Calculated properties

Nb3Se3S [P63/m] / r2SCAN+rVV10 / ρ_calc 6.28 g/cm3 / signed distance to the hull of all other phases (positive above) -16 meV per atom / atomisation energy per atom 5.59 eV/atom / density of states at the Fermi energy 0.43 per eV per atom
Li7O2Br2Cl [I4/mmm] / r²SCAN / ρ_calc 2.82 g/cm3 / signed distance to the hull of all other phases (positive above) 17 meV per atom / atomisation energy per atom 3.62 eV/atom
Fe2RhB2 [P4/mbm] / r²SCAN / ρ_calc 8.21 g/cm3 / signed distance to the hull of all other phases (positive above) 152 meV per atom / atomisation energy per atom 5.59 eV/atom / density of states at the Fermi energy 0.62 per eV per atom
BaAs2 [P21/m] / r2SCAN+rVV10 / ρ_calc 5.52 g/cm3 / signed distance to the hull of all other phases (positive above) 34 meV per atom / atomisation energy per atom 3.74 eV/atom / density of states at the Fermi energy 0.24 per eV per atom
Ca2La3Ge3 [P6_3/mcm] / r²SCAN / ρ_calc 5.05 g/cm3 / signed distance to the hull of all other phases (positive above) 0 meV per atom / density of states at the Fermi energy 0.11 per eV per atom
pyrochlore-type PbTcO3 / r²SCAN / ρ_calc 8.41 g/cm3 / signed distance to the hull of all other phases (positive above) 35 meV per atom / atomisation energy per atom 5.00 eV/atom / density of states at the Fermi energy 0.20 per eV per atom
CaCo2B6 [Immm] / r²SCAN / ρ_calc 4.69 g/cm3 / signed distance to the hull of all other phases (positive above) 49 meV per atom / atomisation energy per atom 5.76 eV/atom / density of states at the Fermi energy 0.20 per eV per atom
NiTeO4 [P2_1/c] / r2SCAN+U+rVV10 / ρ_calc 6.35 g/cm3 / signed distance to the hull of all other phases (positive above) -54 meV per atom
NaGdCoWO6 [P2_1] / r²SCAN / ρ_calc 7.46 g/cm3 / signed distance to the hull of all other phases (positive above) 15 meV per atom / atomisation energy per atom 5.98 eV/atom
GaAlBi2 [I-42d] / r2SCAN+rVV10 / ρ_calc 6.73 g/cm3 / atomisation energy per atom 2.95 eV/atom / density of states at the Fermi energy 0.00 per eV per atom
Ba5Au2O8 [I4/mmm], no spin / r²SCAN / ρ_calc 7.62 g/cm3 / atomisation energy per atom 4.75 eV/atom
MgAsS3 [C2/m] / r2SCAN+rVV10 / ρ_calc 2.98 g/cm3 / signed distance to the hull of all other phases (positive above) 66 meV per atom / atomisation energy per atom 3.52 eV/atom
C4H4O3N2 [P2_12_12_1] / r2SCAN+rVV10 / ρ_calc 1.75 g/cm3 / signed distance to the hull of all other phases (positive above) 154 meV per atom / atomisation energy per atom 5.03 eV/atom
CaSc2O4 [Pnma] / r2SCAN+rVV10 / ρ_calc 3.96 g/cm3 / signed distance to the hull of all other phases (positive above) -24 meV per atom / atomisation energy per atom 6.90 eV/atom; vs experiment: density 3.89 g/cm³
Nd5Te7 [C2/m] / r2SCAN+rVV10 / ρ_calc 6.46 g/cm3 / signed distance to the hull of all other phases (positive above) 35 meV per atom / density of states at the Fermi energy 0.18 per eV per atom
Mg4VO5 [C2/m] / r2SCAN+U / ρ_calc 4.00 g/cm3 / signed distance to the hull of all other phases (positive above) 4 meV per atom
AgCd2GaTe2S2 [Fmm2] / r2SCAN+rVV10 / ρ_calc 5.46 g/cm3 / signed distance to the hull of all other phases (positive above) 61 meV per atom / atomisation energy per atom 3.02 eV/atom
Ti3AuN [Pm-3m] / revTPSS / ρ_calc 8.51 g/cm3 / density of states at the Fermi energy 1.08 per eV per atom
LiNi3O4 [P-1] / r²SCAN / ρ_calc 5.90 g/cm3 / signed distance to the hull of all other phases (positive above) 15 meV per atom / atomisation energy per atom 4.71 eV/atom / density of states at the Fermi energy 0.07 per eV per atom
anti-bixbyite beryllium phosphide, without spin polarization / r²SCAN / ρ_calc 2.23 g/cm3 / atomisation energy per atom 3.94 eV/atom; vs experiment: Be3P2 (bixbyite, Ia-3): density 2.26 g/cm³
Ca2SiSe4 [Pnma] / r²SCAN / ρ_calc 3.54 g/cm3 / signed distance to the hull of all other phases (positive above) 1 meV per atom / atomisation energy per atom 4.26 eV/atom
LuSeBr [Pmmn] / optB86b-vdW / ρ_calc 6.35 g/cm3 / signed distance to the hull of all other phases (positive above) -1 meV per atom
Ca3Zr4V(AsO4)8 [Fmm2] / B3LYP / ρ_calc 4.56 g/cm3 / signed distance to the hull of all other phases (positive above) 90 meV per atom
Zr5S2 [C2/c] / r2SCAN+rVV10 / ρ_calc 6.34 g/cm3 / signed distance to the hull of all other phases (positive above) 60 meV per atom / atomisation energy per atom 6.20 eV/atom / density of states at the Fermi energy 0.57 per eV per atom